Computed values

1. HfZn2 on β-Ga2O3(001): DFT-r2SCAN interface energy -1.69 J m-2
2. a-SiO2/largely crystalline HfO2 stack with a dipole layer of 50% Ce/50% Sn oxide: DFT-r2SCAN (remark: a learned potential made the glass) threshold voltage shift -0.331 V, thickness increase 2.944 Å, per-cation energy referenced to the corresponding crystalline oxide 0.678 eV
3. cubic NdSe (100) covered by orthorhombic Y3Ge5 (001): r2SCAN+rVV10 work per unit area to separate the interface into two free surfaces 1.42 J m-2, minimum interfacial distance 3.06 Å, ΔΦ (Y3Ge5 relative to NdSe) 2.02 eV
4. LuTl gate on ZrO2: DFT-r2SCAN (remark: a learned potential made the glass; this method failed a lab check: effective work function on HfO₂) EWF 3.562 eV
5. orthorhombic LaScO3 (001) covered by TaN (10-10) (P-62m): r2SCAN+rVV10 (remark: this method failed a lab check: work of separation) work per unit area to separate the interface into two free surfaces 2.20 J m-2
6. cubic ZnGa2O4 (110)/perovskite GdScO3 (001) interface: r2SCAN+rVV10 with HSE06 band edges (remark: 4f levels left out) VBM of ZnGa2O4 relative to GdScO3 -0.72 eV, CBM of ZnGa2O4 relative to GdScO3 -2.59 eV
7. β-AlGaO3/β-(Al0.75In0.25)2O3 heterojunction, pseudomorphic on β-(Al0.75In0.25)2O3(001): a dielectric-dependent hybrid+SOC CBM of β-(Al0.75In0.25)2O3 relative to β-AlGaO3 -0.077 eV, theoretical band gap of β-AlGaO3 6.037 eV, theoretical band gap of β-(Al0.75In0.25)2O3 6.105 eV
8. interstitial fluorine atom at the interface of In0.25Ga0.75N grown on (0001)-oriented GaN, impurity sheet density 0.95×10¹⁴ cm⁻²: DFT-r2SCAN interfacial segregation energy relative to bulk GaN -0.58 eV, interfacial segregation energy relative to bulk In0.25Ga0.75N 0.06 eV
9. trigonal Ni2In3 (01-11) covered by orthorhombic Nb3B4 (001): r2SCAN+rVV10 work per unit area to separate the interface into two free surfaces 3.06 J m-2, minimum interfacial distance 2.10 Å, ΔΦ (Nb3B4 relative to Ni2In3) -0.31 eV
10. crystalline TaV gate on HfO2, with 4.5 interfacial O atoms per nm²: r2SCAN with HSE06 band edges (remark: a learned potential made the glass; doubtful) Schottky barrier to the valence band 4.057 eV
11. Al0.7Zr0.3O1.2N0.3 on top of Ge: r2SCAN with hybrid band edges (remark: a learned potential made the glass; this method failed its lab check) CBM of Al0.7Zr0.3O1.2N0.3 relative to Ge 2.016 eV, VBM of Ge relative to Al0.7Zr0.3O1.2N0.3 2.547 eV
12. Ru(0001) on Ta3N5(011) (pseudobrookite structure): r2SCAN+rVV10 (remark: this method failed its lab check) reversible work per unit area to separate the interface into two free surfaces 2.18 J m-2, min(W_sep, 2γ_metal) 2.18 J m-2, wetting angle θ 109 degrees
13. In (101)–M′-fergusonite-type YTaO4 (010) interface: r2SCAN+rVV10 interfacial distance 2.69 Å
14. chalcopyrite MgGeAs2 (110)/tetragonal CdGeAs2 (110) interface, coincidence cell 3: r2SCAN+rVV10 (remark: this method missed its lab check) VBM of MgGeAs2 relative to CdGeAs2 -0.27 eV, CBM of MgGeAs2 relative to CdGeAs2 0.82 eV
15. cubic CdSe (110)/tetragonal CuGaTe2 (110) interface: r2SCAN+rVV10 VBM of CdSe relative to CuGaTe2 -1.25 eV
16. C2/m Sc2Si2O7(010) on I-42d MgSiAs2(110): r2SCAN+rVV10 work per unit area to separate the interface into two free surfaces 0.87 J m-2, minimum interfacial distance 1.99 Å, interface dipole -1.86 eV
17. SiC (110) (F-43m)/cubic GaN (110) interface: r2SCAN+rVV10 (remark: this method missed its lab check) CBM of SiC relative to GaN 0.10 eV [lab value: the interface of SiC with GaN: conduction band offset 0.62 eV (in size, on 6H-SiC, type-II)]
18. Hf on InP(110): DFT-r2SCAN interface energy -1.68 J m-2
19. crystalline Ti3HfC4 gate on HfSiO4, with 7 interfacial O atoms per nm²: r2SCAN with HSE06 band edges (remark: a learned potential made the glass; doubtful) Schottky barrier to the valence band 4.626 eV
20. P4/mmm CoPt(001) on P4/nmm ThOTe(001): r2SCAN+rVV10 with HSE06 band edges (remark: this method failed a lab check: a barrier's change between two metals on one substrate) Schottky barrier to the conduction band -0.12 eV, Schottky barrier to the valence band 0.66 eV
21. orthorhombic SrBi2Ta2O9 (100)/cubic YN (100) interface: r2SCAN+rVV10 with HSE06 band edges VBM of SrBi2Ta2O9 relative to YN -1.81 eV, CBM of SrBi2Ta2O9 relative to YN 0.86 eV
22. ZrGa2 on β-Ga2O3(-201): DFT-r2SCAN interface energy -0.53 J m-2
23. PdSi contact to InP (001): DFT-r2SCAN interface energy 0.67 J m-2
24. InSe/HfNI vdW heterojunction: r2SCAN+rVV10 E_bind 13.29 meV/Å^2, interlayer distance 3.648 Å, interface dipole 0.10 eV